Calculated properties

GeSiO4 (space group P-421m, tetragonal), constrained to the SnSiO4 lattice by r²SCANh -> calculated Eg (direct) 2.351 eV
zirconium niobium oxide (ZrNbO4) (space group P21212, orthorhombic), constrained to the ZrTiO4 lattice by MS2 (remark: doubtful: a missing or small moment may come from starting with too little spin, or none) -> density of states N(E) averaged over approximately EF ± 0.4 eV 0.494 states/eV per atom
SnZn3Te4 (space group P4/mmm) by LDA -> calculated band gap Eg 0.00 eV
chromium tantalum niobium carbide (CrTaNbC3) (space group Amm2, orthorhombic), non-spin-polarized by PBE (remark: doubtful: it includes the strain energy of another functional's geometry) -> ΔE vs. ferromagnetic start 373.0 meV per Cr atom
WSi3C4 (space group P3m1, trigonal), biaxial ε∥ = +2.25%, (0001) plane by r2SCAN -> strain perpendicular to the (0001) plane -0.839 %
3R-tantalum disulfide, at a pressure of 0.5 GPa by r²SCAN+rVV10 -> density of states N(E) averaged over approximately EF ± 0.2 eV 0.742 states/eV per atom, ⟨vF⟩ 2.714 10⁵ m/s
In6N5P (space group P3m1, trigonal) by PET-MAD-S 1.6 (machine-learned potential) (remark: without LO-TO splitting) -> highest Γ-point phonon frequency 576 cm-1
W-Ir-Ni compound W2IrNi (space group Pmm2, orthorhombic) by PBEsol (remark: doubtful: it includes the strain energy of another functional's geometry) -> E_f -0.13 eV atom⁻¹
Zr2GeSiO8 (space group I-4), -1% biaxial strain in the (100) plane by rigid-ion Morse (force field) -> V/N 10.1 Å³/atom
LiGaTe2 (lithium gallium telluride) (space group R3m, rhombohedral) by PBE -> V/N 30.6 Å³/atom
calcium titanium molybdenum oxide (Ca2TiMoO6) (space group P4/mmm, tetragonal) by PBEsol -> theoretical density 4.568 g/cm³, average nearest-neighbor distance 2.068 Å, lattice parameter a 3.857 Å, c lattice constant 7.818 Å, average of the 12 shortest interatomic distances from the Ca site 2.742 Å
Mn-Co-Pt compound Mn3Co3Pt2 (space group P4mm, tetragonal), biaxial ε∥ = +2%, (001) plane by rVV10 (remark: not the ground state) -> calculated band gap Eg 0.00 eV